DFT results

1. InAl₃P₃Sb [Pmm2], -1% [001] uniaxial strain: HSE06@PBE calculated direct gap Eg,dir 1.575 eV
2. GaSbAl4N2P4 [Cm]: PBEsol V/N 17.8 Å³/atom
3. Al₅Ga₃Sb₄As₄ [Cm]: HSE06 calculated E_gap 0.70 eV
4. KRb2Ag3BiSb [R3m]: r²SCAN (remark: without LO-TO splitting) highest Γ-point phonon frequency 186 cm-1
5. CaSnCd₂O₄ [P1]: PBEsol relative energy E_rel (reference: Pmm2 ordering) -20.61 meV per atom
6. carbon dioxide-III, at a pressure of 8 GPa: rev-vdW-DF2 harmonic average of the effective mass of holes over crystal directions 2.024 m_0
7. Cs2HgSe2 [C2/m]: r²SCAN (remark: doubtful) harmonic average of the effective mass of holes over crystal directions 0.919 m_0
8. GaBiS [C2/m], biaxial ε∥ = +1%, (100) plane: rev-vdW-DF2 V/N 27.3 Å³/atom